{"compound": "Ba2LaRuO6", "space_group": "P-1", "system": "neutral Ba vacancy, 30-atom cell", "method": "DFT-HSE06", "remark": "not the ground state", "calculated HOMO-LUMO gap [eV]": 0.000, "net spin magnetic moment per cell [μB]": 7, "maximum spin magnetic moment on a single atom [μB]": 1.882}
{"compound": "B2CY", "space_group": "Pbam", "system": "S atom occupying a B lattice site (SB) (next to 1 B and 2 C), on 1 of 16 sublattice sites", "method": "DFT-r2SCAN", "length of lattice vector a [angstrom]": 6.904, "lattice constant b [angstrom]": 6.826, "lattice constant c [angstrom]": 3.772, "mean dopant–neighbour distance over the 3 closest atoms [angstrom]": 1.995, "lattice volume change on a per-atom basis [%]": 3.265}
{"compound": "greenockite (CdS)", "system": "Ca atom occupying a Cd lattice site (CaCd), on 1 of 18 sublattice sites", "method": "PET-OMAD-S (machine-learned potential)", "ΔE_sub [eV]": -2.43}
{"compound": "ordered Sc2S2.5Se0.5", "space_group": "C2/m", "system": "Ca atom occupying a Sc lattice site (CaSc) (next to 5 S and 1 Se), 12.5% Ca-doped", "method": "DFT-HSE06", "calculated largest spacing between adjacent energy levels near the Fermi level [eV]": 0.701, "calculated HOMO-LUMO gap [eV]": 0.000}
{"compound": "ScV3B8", "space_group": "P6/mmm", "method": "r²SCAN+D3(BJ)-ATM", "D(E) averaged from about 0.4 eV below to about 0.4 eV above EF [states/eV per atom]": 0.292}
{"compound": "AlAs4Ga4In3Sb4", "space_group": "Cm", "method": "vdW-DF-C09", "remark": "doubtful: it includes the strain energy of another functional's geometry", "ΔHf [eV per atom]": 0.01}
{"compound": "B2NP(11-20) surface", "space_group": "R3m", "system": "4.4 Å thick film", "method": "DFT-r2SCAN", "workfunction [eV]": 5.50}
{"compound": "Pt8V", "system": "film with its surfaces parallel to the (110) planes, ~12 Å thick, outermost Pt replaced by Au", "method": "v2-sregTM", "D(E) averaged from about 0.2 eV below to about 0.2 eV above EF [states/eV per atom]": 0.784}
{"compound": "L12 TaIr3", "space_group": "Pm-3m", "system": "Ag substituting for Ir, 1 in 24", "method": "MS-PBEl", "remark": "doubtful: it includes the strain energy of another functional's geometry", "ΔE_sub [eV]": 2.19}
{"compound": "Br2Cl4Rb2Ti(100) surface", "space_group": "I4/mmm", "system": "3.6 Å thick film", "method": "r²SCAN+D3(BJ)-ATM", "calculated direct gap Eg,dir [eV]": 2.291}
{"compound": "MgTiZn(001) surface", "space_group": "P4/nmm", "system": "10.3 Å thick film", "method": "DFT (LDA)", "D(E) averaged from about 0.2 eV below to about 0.2 eV above EF [states/eV per atom]": 0.622}
{"compound": "Rb4TlF5", "space_group": "I4", "system": "neutral F vacancy (6-fold site), 40-atom cell", "method": "WC", "net spin magnetic moment per cell [μB]": 1, "maximum spin magnetic moment on a single atom [μB]": 0.469}